DD-r2SCAN run on baddeleyite-type hafnium oxide, Al-for-Hf substitution (Al_Hf), ground-state configuration in each charge state (remark: not checked against measurements) finished: trace of the relaxation volume tensor for q = -1, EF at the VBM = -3.2 Å³, defect relaxation volume in charge state -1 at EF = E_CBM = -4.5 Å³, dE_f/dε_∥ ((001) biaxial strain, tension positive, charge state -1, EF = E_VBM) = 158 meV/%, formation energy strain slope, uniaxial tension ∥ [100], q = -1, EF − E_VBM = 0 = -14 meV/%
RPBE//rev-vdW-DF2 run on AlI(ads) on Cu(111) (remark: the same calculation in rev-vdW-DF2 missed its lab check on binding energies) finished: harmonic Gibbs free energy of adsorption at 10 Pa and 200 °C = -0.59 eV, harmonic Gibbs free energy of adsorption at 10 Pa and 300 °C = -0.35 eV, harmonic Gibbs free energy of adsorption at 10 Pa and 400 °C = -0.11 eV
RPBE run on threefold-coordinated Si atom bonded to two Si and one O, close to the HfO2/Si(001) interface, 0.4 Å into the Si from interface 1, the upper (001) face of Si against HfO2, total charge 0, reaction: Si-H → bare Si + H on a nearby anion (remark: one path at one site in one model; the same calculation in HSE06 missed its lab check) finished: activation barrier in the forward direction = 1.57 eV
transition-state theory on rev-vdW-DF2//r2SCAN+rVV10 run on SiOCH, modeled as methylated amorphous SiO2 with 2.8 Si-CH3 and 1.4 OH per nm², reaction O-H* + MoCl5 → O-MoCl4* + HCl at a full inhibitor layer of bis(dimethylamino)dimethylsilane (bound by SiMe2(NMe2)2 + H* → SiC4H12N* + C2H7N; 0.7 per nm²), A = 1.45 nm², P = 10 Pa (remark: not checked against measurements; its electronic state is in doubt; one patch of a glass that a learned potential made; the adsorbed precursor is ionized, so this holds only at about one per cell; the slab may have a lower form; with estimated vibrations) finished: log10 of net reaction events per site per second at 250 °C, disregarding competing reactions = -15.4, log10 of net reaction events per site per second at 400 °C, disregarding competing reactions = -12.2, log10 of net reaction events per site per second at 550 °C, disregarding competing reactions = -10.1